Computed values

We ran RPBE on Rh4Pd2Be5(001) surface (I4/mmm, tetragonal) and found that its adsorption energy of O by RPBE is 1.81 eV, its adsorption energy of N by RPBE is 1.22 eV and its adsorption energy of N less that of O by RPBE is -0.59 eV. When TaPt4Zn3 (P4/mmm, tetragonal) is calculated with RPBE (remark: +0.78 eV on another face), the adsorption energy of O by RPBE is -1.46 eV. When cobalt(III) selenide(100) surface (Pbcn, orthorhombic) (slab: large) is calculated with RPBE, the adsorption energy of O by RPBE is 2.08 eV, the adsorption energy of OOH by RPBE is 4.05 eV and the adsorption energy of O less that of OOH by RPBE is -1.97 eV. When the (101) surface of L10 FePt (P4/mmm) (slab: large) is calculated with RPBE, the adsorption energy of O by RPBE is 0.15 eV. When YPd3S4(211) surface (Pm-3n, cubic) is calculated with RPBE, the adsorption energy of O by RPBE is 0.77 eV, the adsorption energy of CO by RPBE is -0.86 eV and the adsorption energy of O less that of CO by RPBE is 1.63 eV. When the (001) surface of PrNiAs2 (P4/nmm) is calculated with RPBE, the adsorption energy of O by RPBE is 0.46 eV. When the (010) surface of V3Rh2B4 (Immm) is calculated with RPBE, the adsorption energy of O by RPBE is 0.56 eV, the adsorption energy of CO by RPBE is -1.62 eV and the adsorption energy of O less that of CO by RPBE is 2.18 eV. When magnesium chromite(100) surface (Fd-3m, cubic) is calculated with RPBE, the adsorption energy of O by RPBE is 0.73 eV, the adsorption energy of CO by RPBE is -0.47 eV and the adsorption energy of O less that of CO by RPBE is 1.20 eV. When GaZr2CS2(0001) surface (P-3m1, trigonal) (slab: large) is calculated with RPBE, the adsorption energy of O by RPBE is 1.07 eV. We ran RPBE on CoNi3(0001) surface (P-3m1, trigonal) (slab: large) and found that its adsorption energy of O by RPBE is 0.48 eV. We ran RPBE on AgPtO3(110) surface (Cmmm, orthorhombic) and found that its adsorption energy of O by RPBE is 2.87 eV, its adsorption energy of Cl by RPBE is -0.23 eV and its adsorption energy of O less that of Cl by RPBE is 3.10 eV. We ran RPBE on Co5Ge(001) surface (Cmme, orthorhombic) (slab: large) and found that its adsorption energy of O by RPBE is 0.79 eV. We ran RPBE on the (110) surface of ScTaN (P4/nmm) (slab: large) and found that its adsorption energy of O by RPBE is -2.88 eV. We ran RPBE on Tc3Pt (P63/mmc) (slab: large) (remark: −0.49 eV on another face) and found that its adsorption energy of O by RPBE is -1.21 eV. When the (113) surface of OsIr2 (P4/mmm) is calculated with RPBE, the adsorption energy of O by RPBE is 0.27 eV, the adsorption energy of N by RPBE is -0.52 eV and the adsorption energy of N less that of O by RPBE is -0.79 eV. When the (111) surface of Mg4FeRh6P6 (Im-3m) is calculated with RPBE, the adsorption energy of O by RPBE is 0.13 eV, the adsorption energy of CO by RPBE is -1.65 eV and the adsorption energy of O less that of CO by RPBE is 1.78 eV.